Calculated properties

According to SevenNet-l3i5 (machine-learned potential), GeCr2O4 (space group Fd-3m, No. 227) (remark: not the ground state; without LO-TO splitting) has a highest phonon wavenumber at q = 0 (without LO–TO splitting) of 594 cm^-1.